Formula	Symmetry	Method	Calculated E_g^dir [eV]
RaAlO6I	P312	LDA	2.781